Computed values

Q: What does HSE06 hybrid DFT give for the (Zr_Al–Be_Al) defect complex in wurtzite AlN (charge +1, spin 1/2, about C1 symmetry, nucleus: Al with 4 N at 1.87 to 1.89 Å, 1.88 Å from the atom with the most spin)?
A: The ²⁷Al quadrupolar coupling constant is -3.58 MHz, the electric field gradient asymmetry parameter is 0.39, the ∫(ρ↑ − ρ↓) dV over the atom's Voronoi cell is -0.001 electrons, the s-projected spin magnetization within the atom's PAW sphere is -0.003 electrons, the p-orbital spin population in the atom's PAW sphere is -0.005 electrons and the d contribution to the site's PAW-sphere spin magnetisation is 0.004 electrons.

Q: What does DD-PBE0 on HSE06 geometries give for the Ta_Al defect in corundum (Al₂O₃) (charge -1, spin 3/2, about C3 symmetry, nucleus: Al with 6 O at 1.79 to 2.01 Å, 3.24 Å from the atom with the most spin, mean of 3 alike)?
A: The ²⁷Al quadrupolar coupling constant is -5.25 MHz and the ∫(ρ↑ − ρ↓) dV over the atom's Voronoi cell is 0.007 electrons.